DFT results

Within DFT-r2SCAN, La5SbBi4 (#87) (+2% axial strain along [001] at fixed cross-section) is found to have a density of states within about 0.2 eV of the Fermi level of 0.069 states/eV per atom, an energy relative to the unstrained cell of 5.113 meV/atom and a uniaxial stress, positive in tension of 2.179 GPa.
AgCo4Ni3 (P3m1) was studied in DFT-HSE06 (remark: doubtful: the run may have ended in a false, metastable or unconverged electronic or spin state), where its density of states within about 0.2 eV of the Fermi level equals 0.252 states/eV per atom, its spin polarisation near the Fermi level equals -16.86 % and its largest spin moment on one atom equals 2.156 μB.
TaWMo4CuIr (#25) ((010) plane strained biaxially by +3%) was studied in DFT-r2SCAN (remark: doubtful: the average over energy may be far from the value at the Fermi level itself, and can even change the other way), where its density of states within about 0.2 eV of the Fermi level equals 1.073 states/eV per atom.
Within TASK, Zr3Pd2PtIn3 (#189) (lattice parameters set to Ti3Pd2PtIn3 values) (remark: doubtful) is found to have a density of states within about 0.2 eV of the Fermi level of 0.591 states/eV per atom.
Within DFT-PBEsol, TaNbCo2Si4 (#115) is found to have a density of states within about 0.2 eV of the Fermi level of 0.800 states/eV per atom.
AuCu3-type YPd3 was studied in rev-vdW-DF2, where its density of states within about 0.2 eV of the Fermi level equals 0.552 states/eV per atom and its mean Fermi velocity equals 4.192 10⁵ m/s.
MoReS4 (#187) (lattice parameters set to MoReSe4 values) was studied in mBEEF, where its density of states within about 0.2 eV of the Fermi level equals 0.417 states/eV per atom.
HfAu4Zn (#216) (lattice parameters set to HfCu4Zn values) was studied in vdW-DF-C09, where its density of states within about 0.2 eV of the Fermi level equals 0.211 states/eV per atom.